Compound	Symmetry	System	Functional	Result
CaPt2O4	P42/mmc	substitutional copper impurity at the platinum site (CuPt), 1 in 8	DFT (r2SCAN)	cell parameter a 5.734 angstrom; lattice parameter c 5.616 angstrom; average of the 4 shortest interatomic distances from the doping site 1.867 angstrom; change in average atomic volume 0.016 %
WSTe	Cm	-	r2SCAN+rVV10	cell parameter a 27.91 angstrom; lattice parameter b 3.345 angstrom; lattice parameter c 5.770 angstrom; conventional unit cell angle β 101.3 degrees
Sr2MgZn4Si3	P-4m2	-	DFT (r2SCAN)	cell parameter a 4.257 angstrom; lattice parameter c 10.89 angstrom
CuZnP2O7	C2	-	DFT (r2SCAN)	cell parameter a 6.717 angstrom; lattice parameter b 8.197 angstrom; lattice parameter c 4.542 angstrom
Au2PdCu3	P4/mmm	-	DFT (r2SCAN)	cell parameter a 2.885 angstrom; lattice parameter c 10.16 angstrom; crystallographic density Dx 13.56 g/cc; mean NN distance 2.636 angstrom; average distance between Au and its 12 nearest neighbours 2.749 angstrom
Ba4LaRu3O12	C2/m	substitutional iron impurity at the ruthenium site (FeRu) (site 1 of 2), 1 in 6	DFT (r2SCAN)	cell parameter a 10.24 angstrom; lattice parameter b 5.917 angstrom; lattice parameter c 10.72 angstrom; average of the 6 shortest interatomic distances from the doping site 1.928 angstrom; change in average atomic volume -0.681 %
BaLaTi2O6	P4/mmm	Hf substituting for Ba, 1 in 4	DFT (r2SCAN)	cell parameter a 3.933 angstrom; lattice parameter c 7.972 angstrom; average of the 12 shortest interatomic distances from the doping site 2.703 angstrom; change in average atomic volume -1.049 %
HfZr2S6	R-3	-	r2SCAN+D3(BJ)	cell parameter a 6.334 angstrom; lattice parameter c 17.57 angstrom
Zn2Ge3O8	-	thin (100)-oriented layer, about 10 Å thick (on the ordered crystal's own axes)	DFT (PBEsol)	cell parameter a 4.950 angstrom; lattice parameter b 5.706 angstrom; mean NN distance 1.881 angstrom; height difference Δz between the highest and lowest atoms 7.474 angstrom
Hf2Zr5TaN8	P1	-	DFT (r2SCAN)	cell parameter a 6.295 angstrom; lattice parameter b 6.308 angstrom; lattice parameter c 9.971 angstrom
Zr2Sn2S7Se	Pm	-	r2SCAN+D3(BJ)	cell parameter a 5.955 angstrom; lattice parameter b 7.341 angstrom; lattice parameter c 6.465 angstrom
Ru2Co3	Immm	-	DFT (r2SCAN)	cell parameter a 2.631 angstrom; lattice parameter b 3.609 angstrom; lattice parameter c 12.87 angstrom; crystallographic density Dx 10.30 g/cc; mean NN distance 2.498 angstrom; minimum nearest-neighbour distance 2.406 angstrom